First-principles data

Task: estimate the r²SCAN result for ordered MgTe$_{0.5}$S$_{0.5}$ (Cm).
Answer: ρ$_{calc}$ 3.135 g/cm³, average distance from each atom to its closest neighbor 2.537 Å, a 7.463 Å, c lattice constant 6.917 Å, lattice angle β of the conventional cell 90.01 deg and mean bond length between the Mg site and its 4 nearest neighbours 2.627 Å

Task: estimate the revPBE result for Sc$_{2}$InAl$_{2}$N$_{5}$ (C2/m) (remark: doubtful: it includes the strain energy of another functional's geometry).
Answer: formation enthalpy -0.91 eV atom⁻¹

Q: What does GGA-PBEsol give for ordered W$_{0.5}$Mo$_{0.5}$N (P$\bar{6}$m2) (shear strain of +5.4% between the [11$\bar{2}$0] and [0001] directions)?
A: The calculated E$_{g}$ is 0.00 eV.

Q: What does AM05 give for Pb$_{2}$ZrTiO$_{6}$ (P4mm) (remark: doubtful: it includes the strain energy of another functional's geometry)?
A: The total energy with respect to the P4/mmm structure is -30.11 meV per atom.